{"formula": "monoclinic Cu3SSe2TaTe", "sg": "Cm, No. 8", "case": "at 600 K", "xc": "r²SCAN", "third- to second-order force ratio F3/F2 in percent at classical thermal displacements": 27, "percent 4-phonon contribution to τ⁻¹ of heat-carrying phonons": 14, "percentage of κ_lat carried by phonon coherences": 4}
{"formula": "orthorhombic MnO4U", "sg": "Imma, No. 74", "case": "at 300 K", "xc": "r2SCAN+U", "third- to second-order force ratio F3/F2 in percent at classical thermal displacements": 14, "percent 4-phonon contribution to τ⁻¹ of heat-carrying phonons": 7, "percentage of κ_lat carried by phonon coherences": 7}
{"formula": "trigonal MgO6PdTe", "sg": "P-31c, No. 163", "case": "at 600 K", "xc": "r²SCAN", "third- to second-order force ratio F3/F2 in percent at classical thermal displacements": 18, "percent 4-phonon contribution to τ⁻¹ of heat-carrying phonons": 9, "percentage of κ_lat carried by phonon coherences": 6}
{"formula": "rhombohedral BaFPt", "sg": "R-3m, No. 166", "case": "at 300 K", "xc": "r²SCAN", "third- to second-order force ratio F3/F2 in percent at classical thermal displacements": 19, "percent 4-phonon contribution to τ⁻¹ of heat-carrying phonons": 7, "percentage of κ_lat carried by phonon coherences": 1}
{"formula": "rhombohedral Cr3InMg2S8", "sg": "R-3m, No. 166", "case": "at 600 K", "xc": "r²SCAN", "third- to second-order force ratio F3/F2 in percent at classical thermal displacements": 24, "percent 4-phonon contribution to τ⁻¹ of heat-carrying phonons": 9, "percentage of κ_lat carried by phonon coherences": 6}
{"formula": "O3-CrLiO2", "case": "at 600 K", "xc": "r2SCAN+U", "third- to second-order force ratio F3/F2 in percent at classical thermal displacements": 21, "percent 4-phonon contribution to τ⁻¹ of heat-carrying phonons": 30, "percentage of κ_lat carried by phonon coherences": 7}
{"formula": "trigonal AsGaGeSe", "sg": "P3m1, No. 156", "case": "at 300 K", "xc": "r2SCAN+rVV10", "third- to second-order force ratio F3/F2 in percent at classical thermal displacements": 16, "percent 4-phonon contribution to τ⁻¹ of heat-carrying phonons": 8, "percentage of κ_lat carried by phonon coherences": 0.00}
{"formula": "tetragonal BLiSi2", "sg": "P42/nmc, No. 137", "case": "at 600 K", "xc": "r²SCAN", "third- to second-order force ratio F3/F2 in percent at classical thermal displacements": 22, "percent 4-phonon contribution to τ⁻¹ of heat-carrying phonons": 10, "percentage of κ_lat carried by phonon coherences": 12}